First-principles data

[MACE-MPA-0 (machine-learned potential)] BiLi₆AgO₆ (No. 166): formation energy = -1.57 eV per atom
[DFT-r2SCAN] MgNaP (No. 186): formation energy = -0.60 eV per atom